GdAuSnTe3 [Cmcm] by r2SCAN+rVV10 => mean Bader charge on gadolinium atoms 1.71 e, mean Bader charge on gold atoms -0.49 e, mean Bader charge on tin atoms 0.80 e, mean Bader charge on tellurium atoms -0.67 e
La5MgRe3O16 (lanthanum magnesium rhenium oxide) [P-1] by r2SCAN shifted to the HSE06 gap => computed absorption onset energy minus bandgap 0.05 eV, direct optical absorption onset E_onset at 10 μm⁻¹ 2.14 eV, direct optical absorption coefficient α at λ = 589 nm 7.7 per μm, maximum theoretical PV efficiency for a 0.5-micrometer-thick absorber (direct absorption only) 26.3 %
intermetallic V5WRu4 [P4/mmm] by DFT-r2SCAN => tungsten site moment -0.12 Bohr magnetons
CoTi5N6 (cobalt titanium nitride) [C2/m] by DFT-r2SCAN => mean Bader charge on cobalt atoms 1.00 e, mean Bader charge on titanium atoms 1.91 e, mean Bader charge on nitrogen atoms -1.75 e